Calculated properties

When Au$_2$PdIn intermetallic (I$\bar{4}$m2) is calculated with DFT-PBEsol, the heat of formation is -0.29 eV per atom.

We ran PET-MAD-S 1.6 (machine-learned potential) on In3GaBi4 (P-43m) and found that its heat of formation is -0.07 eV per atom.

We ran r2SCAN+SOC on SnCu2STeSe (P21, #4) (remark: doubtful: it includes the strain energy of another functional's geometry) and found that its heat of formation is -0.28 eV per atom.

We ran vdW-DF3-opt1 on Sc$_6$P$_3$TeSe$_2$ (C2/m) and found that its heat of formation is -1.64 eV per atom.